{"compound": "amorphous In-Ga-Zn oxide (In:Ga:Zn = 1:4:1)", "system": "O atom (neighbours Ga at 1.87 Å (which has 4 O), Ga at 1.94 Å (6 O), Zn at 1.95 Å (4 O), Zn at 2.39 Å (5 O)), defect-free, quenched sample 8, 1 eV broadening, energy scale calibrated to ZnO's measured peak", "method": "r2SCAN with a full core hole", "remark": "not checked against measurements; a learned potential made the glass", "cross section at the 1st of 3 maxima in the O K-edge NEXAFS spectrum [Mb]": 0.93, "O K-edge absorption cross section at the 2nd of 3 peaks [Mb]": 1.16, "oxygen K-edge X-ray absorption cross section at peak 3 of 3 [Mb]": 1.03}
{"compound": "amorphous InGaZnO4 (cooled at 270 K/ps)", "system": "O atom (neighbours Ga at 1.81 Å (which has 4 O), In at 2.09 Å (6 O), In at 2.14 Å (6 O)), defect-free, quenched sample 6, 1 eV broadening, energy scale calibrated to ZnO's measured peak", "method": "LAK with a full core hole on r2SCAN geometries", "remark": "not checked against measurements; a learned potential made the glass", "cross section at the 1st of 3 maxima in the O K-edge NEXAFS spectrum [Mb]": 1.10, "O K-edge absorption cross section at the 2nd of 3 peaks [Mb]": 0.70, "oxygen K-edge X-ray absorption cross section at peak 3 of 3 [Mb]": 0.74}
{"compound": "a-In-Zn-O (cation ratio In:Zn = 1:2)", "system": "O atom (neighbours Zn at 2.07 Å (which has 3 O), Zn at 2.07 Å (4 O), Zn at 2.11 Å (5 O), Zn at 2.13 Å (5 O), Zn at 2.32 Å (5 O); 2.67 Å from the defect) at an O vacancy (charge 0; the missing O was bonded to 4 Zn; nearest metals Zn at 1.4 Å, Zn at 1.6 Å, Zn at 1.7 Å, Zn at 2.3 Å and Zn at 3.1 Å), broadening = 1 eV, energy calibrated to expt. ZnO peak", "method": "r2SCAN with half a core hole", "remark": "not checked against measurements; a learned potential made the glass", "cross section at the 1st of 4 maxima in the O K-edge NEXAFS spectrum [Mb]": 1.38, "O K-edge absorption cross section at the 2nd of 4 peaks [Mb]": 0.91, "oxygen K-edge X-ray absorption cross section at peak 3 of 4 [Mb]": 0.66, "σ_peak (O K-edge, peak 4 of 4) [Mb]": 0.52}
{"compound": "amorphous indium gallium zinc oxide with an atomic ratio of In:Ga:Zn = 4:1:1", "system": "O atom (neighbours Ga at 1.88 Å (which has 4 O), Zn at 1.98 Å (4 O), In at 2.12 Å (6 O)), no defects, quench #7, broadening = 1 eV, energy calibrated to expt. ZnO peak", "method": "LAK with a full core hole on r2SCAN geometries", "remark": "not checked against measurements; a learned potential made the glass", "cross section at the 1st of 3 maxima in the O K-edge NEXAFS spectrum [Mb]": 0.99, "O K-edge absorption cross section at the 2nd of 3 peaks [Mb]": 0.95, "oxygen K-edge X-ray absorption cross section at peak 3 of 3 [Mb]": 0.41}
{"compound": "amorphous indium gallium zinc oxide with an atomic ratio of In:Ga:Zn = 1:1:2", "system": "O atom (neighbours Ga at 1.86 Å (which has 4 O), Zn at 2.06 Å (4 O), In at 2.12 Å (6 O), In at 2.23 Å (6 O)), no defects, quench #5, broadening = 1 eV, energy calibrated to expt. ZnO peak", "method": "LAK with a full core hole on r2SCAN geometries", "remark": "not checked against measurements; a learned potential made the glass", "cross section at the 1st of 2 maxima in the O K-edge NEXAFS spectrum [Mb]": 1.19, "O K-edge absorption cross section at the 2nd of 2 peaks [Mb]": 0.85}
{"compound": "a-In-Zn-O (cation ratio In:Zn = 1:5)", "system": "O atom (neighbours Zn at 1.97 Å (which has 4 O), In at 2.07 Å (5 O), Zn at 2.08 Å (5 O)), no defects, quench #6, broadening = 1 eV, energy calibrated to expt. ZnO peak", "method": "LAK with a full core hole on r2SCAN geometries", "remark": "not checked against measurements; a learned potential made the glass", "cross section at the 1st of 3 maxima in the O K-edge NEXAFS spectrum [Mb]": 0.91, "O K-edge absorption cross section at the 2nd of 3 peaks [Mb]": 0.74, "oxygen K-edge X-ray absorption cross section at peak 3 of 3 [Mb]": 0.35}
{"compound": "a-In-Zn-O (cation ratio In:Zn = 1:1)", "system": "O atom (neighbours Zn at 1.93 Å (which has 4 O), Zn at 1.95 Å (4 O), Zn at 2.17 Å (4 O), In at 2.20 Å (5 O); 2.61 Å from the defect) at an O vacancy (charge +2; the missing O was bonded to 1 In and 3 Zn; nearest metals In at 1.9 Å, Zn at 2.2 Å, Zn at 2.6 Å, Zn at 3.0 Å and Zn at 3.3 Å), broadening = 1 eV, energy calibrated to expt. ZnO peak", "method": "r2SCAN with a full core hole", "remark": "not checked against measurements; a learned potential made the glass; includes a lasting rearrangement of the glass", "cross section at the 1st of 4 maxima in the O K-edge NEXAFS spectrum [Mb]": 1.17, "O K-edge absorption cross section at the 2nd of 4 peaks [Mb]": 0.76, "oxygen K-edge X-ray absorption cross section at peak 3 of 4 [Mb]": 0.42, "σ_peak (O K-edge, peak 4 of 4) [Mb]": 0.48}
{"compound": "a-In-Ga-O (cation ratio In:Ga = 1:1)", "system": "O atom (neighbours Ga at 1.88 Å (which has 4 O), Ga at 2.00 Å (6 O), In at 2.27 Å (6 O), In at 2.43 Å (6 O)), no defects, quench #6, broadening = 1 eV, energy calibrated to expt. ZnO peak", "method": "r2SCAN with half a core hole", "remark": "not checked against measurements; a learned potential made the glass", "cross section at the 1st of 3 maxima in the O K-edge NEXAFS spectrum [Mb]": 0.94, "O K-edge absorption cross section at the 2nd of 3 peaks [Mb]": 0.75, "oxygen K-edge X-ray absorption cross section at peak 3 of 3 [Mb]": 1.05}